Simulation summary

We ran r2SCAN on a Zn atom (bonded to 4 O; 3.61 Å from the defect) at an O vacancy holding two H (charge +2; as one H on metal and a hydroxyl; the missing O was bonded to 2 In and 2 Zn; nearest metals Zn at 1.9 Å, Zn at 1.9 Å, In at 2.6 Å, In at 2.9 Å and Zn at 3.3 Å) in a-InZnO (In:Zn = 1:5) (remark: such values missed their lab check; a learned potential made the glass) and found that its ⁶⁷Zn C_Q is -10.3 MHz and its electric field gradient asymmetry parameter is 0.74.